We ran LDA on orthorhombic MoNbS4 [Pmma] (remark: doubtful: it includes the strain energy of another functional's geometry) and found that its formation energy is -1.16 eV atom⁻¹.

We ran r2SCAN on tetragonal ordered BaZr0.75Ti0.25O3 [P4/mmm] (at 4 gigapascals) and found that its cell parameter a is 4.134 Å, its cell parameter along the c axis is 16.45 Å, its ρ is 6.276 g/cm^3, its ⟨dNN⟩ is 2.209 Å, its minimum first-shell distance around O is 1.920 Å and its longest O bond length in the first coordination shell is 2.117 Å.

We ran optB88-vdW on Mg3N2 [P-3m1] (-3% biaxial strain in the (11-20) plane) and found that its hole conductivity effective mass (directional harmonic mean) is 0.428 m0.

When triclinic C8H8O2Te2 [P-1] ((001) biaxial strain, ε = -0.5%) is calculated with rVV10, the cell volume per atom is 11.4 Å3/atom.

When monoclinic FePd4Pt4 [C2/m] is calculated with r2SCAN, the mean density of states in a window of roughly ±0.2 eV centred on EF is 0.995 states/eV per atom, the electron spin polarization in an energy window around EF is -23.77 % and the maximum spin magnetic moment on a single atom is 3.577 μB.

When δ-SnAu is calculated with OFR2, the mean density of states in a window of roughly ±0.2 eV centred on EF is 0.322 states/eV per atom and the mean Fermi velocity ⟨vF⟩ is 11.37 10⁵ m/s.

We ran PET-OMat-S (machine-learned potential) on rhombohedral LaNi4Al3 [R-3m] and found that its formation energy is -0.56 eV atom⁻¹.

When trigonal Hf4SnS9Se [P3m1] (at 2 gigapascals) is calculated with MS2, the theoretical Eg (direct) is 1.538 eV.

When cubic ZrCu4Zn [F-43m] is calculated with r2SCAN, the cell volume per atom is 13.6 Å3/atom.

We ran r2SCAN+SOC on La4Pd3Rh [P-1] (P1 order with 50% unlike pairs) and found that its mean density of states in a window of roughly ±0.4 eV centred on EF is 0.685 states/eV per atom.

We ran PBEsol on tetragonal CuCr2S4 [I4_1/amd] and found that its net spin moment is 0.72 μ_B/atom. Experimentally, CuCr2S4 (spinel, Fd-3m) has a saturation moment per atom of 0.71 μB.

We ran HSE06 on cubic LuCu6S8 [Fm-3m] and found that its cell volume per atom is 22.5 Å3/atom.

When YReNi4 [F-43m] is calculated with r2SCAN, the net spin moment is 0.67 μ_B/atom.

When orthorhombic Ta2NbIr3Ga3 [Amm2] (at the lattice parameters of Ta2NbIr3Al3) is calculated with TM, the theoretical band-gap energy is 0.00 eV.

When rhombohedral MoZrCSi [R3m] (at 3 gigapascals) is calculated with r2SCAN, the mean density of states in a window of roughly ±0.2 eV centred on EF is 0.300 states/eV per atom and the mean Fermi velocity ⟨vF⟩ is 2.986 10⁵ m/s.

When trigonal TaNb2SiC4 [P3m1] (P3m1 site ordering, fraction of unlike pairs = 30%) is calculated with r2SCAN, the formation energy is -0.06 eV atom⁻¹.

When triclinic ordered NiBr0.5Cl1.5 [P-1] (P-1 site ordering, fraction of unlike pairs = 43%) is calculated with rVV10 (remark: doubtful: it relaxed to a cell whose proportions differ from the given one's by over 8%), the formation energy is -0.63 eV atom⁻¹.

When RbKHgSb [P-3m1] is calculated with HSE06 (remark: doubtful: it includes the strain energy of another functional's geometry), the formation energy is -0.30 eV atom⁻¹.

When monoclinic Rh3VAs4 [Pm] is calculated with PBEsol, the K0 is 173 GPa.

We ran HSE06 on monoclinic TaNb2Ni2Al7 [Cm] (at 8 gigapascals) and found that its theoretical band-gap energy is 0.00 eV.

When rhombohedral C3I3N3 [R-3c] (at 3 gigapascals) is calculated with r2SCAN+D3(BJ) (remark: doubtful), the hole conductivity effective mass (directional harmonic mean) is 1.962 m0.

When Hf3Zr3NiSb2 [P-62m] is calculated with PET-OMat-S (machine-learned potential), the elastic modulus C44 is 72.16 GPa, the ν (Hill average) is 0.289, the speed of sound (longitudinal, polycrystalline) is 4.471 km s⁻¹, the shear sound speed (polycrystalline) is 2.434 km s⁻¹ and the Debye characteristic temperature from elastic data is 292.5 K.

We ran LDA on trigonal ordered Hf0.5Zr0.5SeTe [P-3m1] and found that its theoretical band-gap energy is 0.00 eV.

We ran r2SCAN+rVV10 on orthorhombic RhC4N2H4Br2 [Cmmm] (remark: doubtful) and found that its cell parameter along the c axis is 3.819 Å.